DFT results

Formula	Space group	System	Functional	Formation energy [eV]
Rh2Pt7	P-31m	neutral Pt vacancy (next to 10 Pt and 2 Rh), 27-atom cell, Rh-rich	PET-OMat-S (machine-learned potential)	0.83